Q: What does HSE give for Cs₂Cd₂OSe₂ in #12?
A: The cell length a is 13.43 angstrom, the cell length b is 4.391 angstrom, the unit-cell edge length c is 8.348 angstrom, the ρ_calc is 5.246 g cm⁻³, the average distance from each atom to its closest neighbor is 2.575 angstrom and the angle β between the conventional lattice vectors a and c is 121.3 °.